Calculated properties

vacuum-separated ZrO$_2$ (001) slab containing 6 cation layers and constructed from the monoclinic structure (space group P21/c), p(2×1), clean surfaces, 1 substitutional Mg at Zr sites with 1 O vacancy per 54 Å² cell, dopants in the surface cation layer by r²SCAN on r²SCAN+rVV10 geometries (remark: the same calculation in r2SCAN+rVV10 missed its lab check; the doped film is only metastable with the dopants in the middle) -> ΔE$_{seg}$ from the slab center, negative if favorable -1.373 eV per Mg